First-principles data

At the harmonic transition-state theory on optB88-vdW//rev-vdW-DF2 level, N2H4(ads) → 2 NH2(ads) on Rh(111) with 11.9 preadsorbed F atoms per nm² (periodic surface cell of 1.01 square nanometres) (remark: the same calculation in rev-vdW-DF2 missed its lab check on clean surfaces' barriers; any barrier to entering the layer is left out) shows a log10 γ (reaction probability per gas-phase collision with the surface, no blocking by the layer, 300 °C) of 0.0.